an N vacancy near the interface of Si3N4 on the polar faces of Al0.25Ga0.75N, 3.3 Å into the Al0.25Ga0.75N from interface 2, the N face, (000-1), of Al0.25Ga0.75N against Si3N4, at a site bonded to 1 Al + 3 Ga / HSE06 (remark: one site in one model; a metastable level; this method missed its lab check) / position of the vertical +1 → 0 level above the top of the valence band of Al0.25Ga0.75N: 4.06 eV / reorganization energy in the final charge state, q = +1 → 0: 0.81 eV / position of the vertical 0 → +1 level above the top of the valence band of Al0.25Ga0.75N: 2.36 eV / reorganization energy in the final charge state, q = 0 → +1: 0.89 eV / ΔQ = (Σ mi ΔR_i²)^½ between charge states +1 and 0: 2.9 amu^½ Å